Computed values

HSE06 on r²SCAN geometries predicts that an O atom (bonded to 1 In, 1 Ga and 1 Zn; to 1 In, 1 Ga and 2 Zn without the defect; 2.75 Å from the defect) at an O vacancy holding one H (charge -1; as H on metal; the missing O was bonded to 1 In, 2 Ga and 1 Zn; nearest metals Zn at 1.6 Å, In at 2.0 Å, Ga at 2.3 Å, In at 3.2 Å and Ga at 3.4 Å) in a-InGaZnO4 (low density, 5.24 g/cc) (remark: such values missed their lab check; a learned potential made the glass; it may ionize in a larger cell; metals trap two of the electrons, and in HSE06 such forms are almost never as stable as charge +1) has a ¹⁷O C_Q of 5.38 MHz.